Calculated properties

According to HSE06, a platinum-on-silicon substitution (PtSi) in quartz (SiO$_{2}$) (P3$_{2}$21, #154) (spin-polarized, total moment 1 μB at charge state -1 and 0 μB at charge state -2, not the lowest-energy structure but a metastable one at charge state -2) (remark: such energies were too low in their lab check) has a vertical emission energy for recombination of a conduction band electron with the defect in charge state -1 of 1.25 eV, a vertical photoionization energy for electron emission from charge state -2 of 3.44 eV, an E$_{em}$^vert (h⁺ capture, initial q = -2) of 4.38 eV and a vertical hole photoionization energy of the defect in charge state -1 of 6.57 eV.

At the r2SCAN level, a phosphorus-on-oxygen substitution (PO) in monoclinic HfO$_{2}$ (O sublattice position coordinated by 3 Hf atoms, mean separation 2.08 Å, total spin magnetization 1 μB (charge state +2), 0 μB (charge state +1), metastable state of the +1 defect) (remark: it has rearranged away from the named sites; one charge is never the lowest (negative U); such energies were too low in their lab check) shows a vertical emission energy for recombination of a conduction band electron with the defect in charge state +2 of 1.72 eV and a vertical photoionization energy for electron emission from charge state +1 of 3.56 eV.

According to HISS, Co on Zr's site in monoclinic ZrO2 (P21/c) (net spin 4 μB at charge -1 and 3 μB at charge -2) (remark: the host also self-traps holes; such values missed their lab check) has an E$_{em}$^vert (h⁺ capture, initial q = -2) of 1.25 eV and a vertical hole photoionization energy of the defect in charge state -1 of 3.45 eV.

At the DD-r2SCAN level, a vacant gallium site (VGa) in β-Ga$_{2}$O$_{3}$ (C2/m, #12) (on Ga bonded to 4 O at 1.84 Å on average, magnetization 2 μB per cell at charge +1 and 1 μB per cell at charge 0) (remark: the same atoms are lower as another defect; one charge is never the lowest (negative U); such values missed their lab check) shows a vertical emission energy for recombination of a conduction band electron with the defect in charge state +1 of 1.55 eV and a vertical photoionization energy for electron emission from charge state 0 of 4.42 eV.